{"compound": "CO-covered Al/Ru-terminated RuAl(110)", "system": "supercell area of 1.01 nm²", "method": "rev-vdW-DF2", "work function at a coverage of 1.0 per nm² [eV]": 5.21, "adsorbate Bader charge, averaged over the adlayer, at 1.0 adsorbates/nm² [e]": -0.28, "work function at a coverage of 3.9 per nm² [eV]": 5.88, "adsorbate Bader charge, averaged over the adlayer, at 3.9 adsorbates/nm² [e]": -0.26, "work function at a coverage of 5.9 per nm² [eV]": 6.23, "adsorbate Bader charge, averaged over the adlayer, at 5.9 adsorbates/nm² [e]": -0.25}
{"compound": "Ir(100) slab with a HCOO adsorbate layer", "system": "supercell area of 1.19 nm²", "method": "rev-vdW-DF2", "work function at a coverage of 8.4 per nm² [eV]": 6.21, "adsorbate Bader charge, averaged over the adlayer, at 8.4 adsorbates/nm² [e]": -0.45, "work function at a coverage of 10.1 per nm² [eV]": 6.33, "adsorbate Bader charge, averaged over the adlayer, at 10.1 adsorbates/nm² [e]": -0.46}
{"compound": "cubic Mo3Al", "space_group": "Pm-3n", "system": "free-standing (110) slab, 0.61 nm thick,, 7 atomic layers thick, Mo surface and Al subsurface layers on each side, 0.87 Å apart before relaxation", "method": "RPBE on rescaled r2SCAN geometries", "remark": "this method missed its lab check on elements' work functions", "WF [eV]": 3.66}
{"compound": "cubic hafnium mononitride", "space_group": "Fm-3m", "system": "free-standing (100) slab, 1.8 nm thick,, 8-atomic-layer-thick film", "method": "RPBE on rescaled r2SCAN geometries", "remark": "this method missed its lab check on elements' work functions", "WF [eV]": 2.09}